Calculated properties

Crystal; Symmetry; Case; Functional; Remark; Conduction band minimum below the vacuum level [eV]
Al2B2N3As; Cm, monoclinic; (010) facet, 6.6 Å thick; HSE; -; 3.21
ordered InP0.6Sb0.4; C2, monoclinic; (100) facet, 9.7 Å thick; HISS+SOC; -; 3.23
Cs2PdTe2; Immm, orthorhombic; (100) facet, 8.1 Å thick; GGA-PBEsol; -; 2.45
SrPb2Te3; P-3m1, trigonal; (11-20) facet, 4.6 Å thick; GGA-PBEsol; -; 2.85
RbCl2; I4/mmm; (100) surface, 4.5 Å film; r²SCAN; -; 3.98
LiCN; Pnma, orthorhombic; (110) facet, 10.1 Å thick; PBEsol+D3; -; 1.97
Pb6S5Te; P2/m, monoclinic; (110) facet, 11.0 Å thick; GGA-PBEsol; -; 4.13
SrZnO2; R-3m, rhombohedral; (11-20) facet, 5.7 Å thick; GGA-PBEsol; -; 2.24
NaCuC2; P4/mmm, tetragonal; (110) facet, 7.9 Å thick; GGA-PBEsol; -; 3.91
Cs2SrSn2Se4; C2/m; (010) surface, 4.2 Å film; SG4; doubtful: the cells may differ in a second way, such as a distortion that only some of them made, so their differences needn't come from the stated change; 2.86
ordered Sb2S0.5Te2.5; -; V_{Te}⁰ (site 5 of 5) in a sheet, 20 atoms per supercell; TASK; doubtful; 4.13
BaCaBiBr; R-3m, rhombohedral; (10-11) facet, 13.5 Å thick; r2SCAN+rVV10; -; 1.77
AuAlS2; P2/c; (110) surface, 6.3 Å film; HISS; -; 3.63
Cd2HgO3; Imm2, orthorhombic; (010) facet, 16.2 Å thick; GGA-PBEsol; -; 5.68
HgAsP; P3m1; (11-20) surface, 7.0 Å film; r²SCAN; -; 4.49
Cu2CdSiS2Te2; Fmm2, orthorhombic; (110) facet, 5.8 Å thick; HSE; -; 4.22
WSTe; -; V_{S}⁰ in a sheet, 36 atoms per supercell; LDA; -; 4.27
Eu2CN2Cl2; C2/m, monoclinic; (100) facet, 9.4 Å thick; r²SCAN; -; 1.31
PuI3; Cmcm; sheet, 1 layer; MVS; -; 4.44
In3Ga3STe5; -; Te_{S}⁰ in a sheet, 60 atoms per supercell; LDA; doubtful; 4.16
La3AuS6; P-1, triclinic; (110) facet, 14.2 Å thick; HSE; doubtful: the cells may differ in a second way, such as a distortion that only some of them made, so their differences needn't come from the stated change; 4.50
SnGeS3; P2_1/c, monoclinic; nanosheet, 2-layer slab; r2SCAN+rVV10; -; 3.82
Sb2SSe2; R3m, rhombohedral; nanosheet, 1 monolayer; TASK; doubtful; 4.54
IrSnS4; P2/m, monoclinic; nanosheet, 2-layer slab; LDA; -; 5.51